Calculated properties

formula; space group; case; method; remark; result
La4IrRh3Au2; Cm, No. 8; +0.75% [100] uniaxial strain; DFT-r2SCAN; -; "DOS within ~0.2 eV of E_F 0.658 states/eV per atom; energy difference ΔE with respect to the unstrained lattice 0.275 meV per atom; axial stress under uniaxial loading (tensile positive) 0.469 GPa"
Ti3WCo2Ge3; Amm2, No. 38; -; DFT-r2SCAN; -; DOS within ~0.2 eV of E_F 0.596 states/eV per atom
Mn4Co3Pt; P4/mmm, No. 123; at the lattice parameters of Mn4Co3Ni; DFT-HSE06; doubtful: the cells may be in different spin or electronic states, so their differences needn't come from the stated change; "DOS within ~0.2 eV of E_F 0.327 states/eV per atom; spin polarization near the Fermi level 16.75 %; largest local magnetic moment (spin contribution) 3.670 Bohr magnetons"
NaPbMnH6; F-43m, No. 216; -; WC; -; "DOS within ~0.2 eV of E_F 0.357 states/eV per atom; spin polarization near the Fermi level -100 %; shear modulus (VRH average) 18.72 GPa; VRH-averaged elastic modulus E 48.23 GPa; elastic constant C11 65.08 GPa; elastic constant C12 24.37 GPa"